{"formula": "wurtzite AlN with a nitrogen vacancy at a 180° domain wall on the (21-30) plane", "case": "IDB*, kink density 1 per 2.5 cells, wall displacement via kink migration, charge +1, wall coverage one defect per 82 Å²", "xc": "r²SCAN on r²SCAN+rVV10 geometries", "remark": "not checked against measurements", "energy barrier for moving the defect-free domain wall over the same wall area [eV]": 1.027}
{"formula": "substitutional Ru at the Cu site 1.0 Å below the Al-terminated θ-CuAl2(001) surface", "xc": "RPBE on rescaled rev-vdW-DF2 geometries", "remark": "the same calculation in rev-vdW-DF2 missed its lab check on pure metals", "energy to replace one copper atom with ruthenium using the elemental solids as reservoirs [eV]": -1.16, "segregation energy relative to the equivalent site 3.5 Å below the surface (negative if this site is favored) [eV]": -0.12}
{"formula": "a-TiO2 with an OH site density of 4.1 sites/nm²", "case": "reaction MoCp2H2 → MoH(C5H5)2* + H* (MoCp2H2 = bis(cyclopentadienyl)dihydridomolybdenum), surface cell area 1.46 nm²", "xc": "rev-vdW-DF2//r²SCAN+rVV10", "remark": "not checked against measurements; one patch of a glass that a learned potential made", "ΔE, separated reactants → adsorbed products [eV]": 0.33}
{"formula": "O solute at the bcc Mo Σ17(530)[001] STGB", "case": "interstitial, 3.46 solute atoms/nm²", "xc": "r²SCAN + Landauer transport", "remark": "this method missed its lab check on pure metals' clean boundaries; the solute changed the boundary's structure; may not be converged", "impurity-induced excess boundary resistance (resistance × area) [fΩ m²]": 0.219, "specific resistance [fΩ m²]": 1.08, "mean electron reflectance [%]": 56.4, "ballistic Landauer conductance per unit area [×10¹⁵ S/m²]": 0.5224}